Computed values

compound  space group  system  functional  density of states within about 0.4 eV of the Fermi energy [states/eV per atom]
BaZnGa2Ge  F222  I-4m2-ordered  OFR2  0.319